Computed values

adsorbate-free wurtzite-type ZnO(101̄0), Ga atom (in C2H6Ga; bonded to 2 C, and to 2 O of the surface) of the adsorbed product of the step GaMe3 → GaMe2* + Me*, adsorbate coverage of 0.75 per nm² by r²SCAN+rVV10 (remark: the product may have lower forms) → gallium–carbon bond length 1.97 Å, minimum adsorbate–substrate bond length d(Ga–O) 1.98 Å, d_max(Ga–O) to the surface 2.03 Å, vertical offset Δz from the highest non-H atom of the pre-adsorption surface 1.5 Å